Calculated properties

Task: estimate the scalar-relativistic ωB97M-V result for a pair of neutral Cu and Y atoms in vacuum (head-on impact, CM-frame energies, lowest electronic state obtained) (remark: not checked against measurements).
Answer: distance of closest approach at 1000 eV 0.602 Å and distance of closest approach at 3000 eV 0.420 Å

Q: What does scalar-relativistic Hartree-Fock give for a pair of neutral Sr and Hf atoms in vacuum (head-on impact, CM-frame energies, lowest electronic state obtained) (remark: not checked against measurements; lacks spin-orbit coupling, which matters here)?
A: The distance of closest approach at 1 eV is 2.630 Å, the distance of closest approach at 3 eV is 2.281 Å, the distance of closest approach at 10 eV is 1.859 Å, the distance of closest approach at 30 eV is 1.531 Å and the distance of closest approach at 100 eV is 1.204 Å.

Task: estimate the scalar-relativistic LDA result for a pair of neutral C and Na atoms in vacuum (head-on impact, CM-frame energies, lowest electronic state obtained) (remark: not checked against measurements).
Answer: distance of closest approach at 1000 eV 0.2574 Å and distance of closest approach at 3000 eV 0.140 Å

Q: What does scalar-relativistic CCSD(T) give for an isolated pair of neutral He and Pt atoms (lowest electronic state found, head-on collision, by centre-of-mass energy) (remark: not checked against measurements; lacks spin-orbit coupling, which matters here)?
A: The distance of closest approach at 1 eV is 1.448 Å, the distance of closest approach at 3 eV is 1.275 Å, the distance of closest approach at 10 eV is 1.076 Å, the distance of closest approach at 30 eV is 0.880 Å and the distance of closest approach at 100 eV is 0.659 Å.

Task: estimate the scalar-relativistic ωB97M-V result for an isolated pair of neutral Cd and Lu atoms (lowest electronic state found, head-on collision, by centre-of-mass energy) (remark: not checked against measurements).
Answer: distance of closest approach at 1000 eV 0.724 Å and distance of closest approach at 3000 eV 0.533 Å

Task: estimate the scalar-relativistic LDA result for a pair of neutral Cs and W atoms in vacuum (head-on impact, CM-frame energies, lowest electronic state obtained) (remark: not checked against measurements).
Answer: distance of closest approach at 300 eV 1.012 Å, distance of closest approach at 1000 eV 0.756 Å and distance of closest approach at 3000 eV 0.557 Å

Task: estimate the scalar-relativistic MP2 result for a pair of neutral B and Y atoms in vacuum (head-on impact, CM-frame energies, lowest electronic state obtained) (remark: not checked against measurements).
Answer: distance of closest approach at 1000 eV 0.3742 Å and distance of closest approach at 3000 eV 0.2273 Å

Task: estimate the scalar-relativistic PBE0 result for a pair of neutral Ta and Bi atoms in vacuum (head-on impact, CM-frame energies, lowest electronic state obtained) (remark: not checked against measurements).
Answer: distance of closest approach at 300 eV 1.036 Å, distance of closest approach at 1000 eV 0.786 Å and distance of closest approach at 3000 eV 0.592 Å

Task: estimate the scalar-relativistic r2SCAN result for an isolated pair of neutral Be and Cu atoms (lowest electronic state found, head-on collision, by centre-of-mass energy) (remark: not checked against measurements).
Answer: distance of closest approach at 1000 eV 0.2945 Å and distance of closest approach at 3000 eV 0.1791 Å

Q: What does scalar-relativistic LDA give for an isolated pair of neutral Ru and Re atoms (lowest electronic state found, head-on collision, by centre-of-mass energy) (remark: not checked against measurements)?
A: The distance of closest approach at 300 eV is 0.943 Å, the distance of closest approach at 1000 eV is 0.720 Å and the distance of closest approach at 3000 eV is 0.530 Å.

Task: estimate the scalar-relativistic PBE0 result for a pair of neutral O and Si atoms in vacuum (head-on impact, CM-frame energies, lowest electronic state obtained) (remark: not checked against measurements).
Answer: distance of closest approach at 1000 eV 0.3178 Å and distance of closest approach at 3000 eV 0.1874 Å

Task: estimate the scalar-relativistic LDA result for a pair of neutral Kr and Pt atoms in vacuum (head-on impact, CM-frame energies, lowest electronic state obtained) (remark: not checked against measurements; lacks spin-orbit coupling, which matters here).
Answer: distance of closest approach at 1 eV 1.914 Å, distance of closest approach at 3 eV 1.813 Å, distance of closest approach at 10 eV 1.635 Å, distance of closest approach at 30 eV 1.427 Å and distance of closest approach at 100 eV 1.172 Å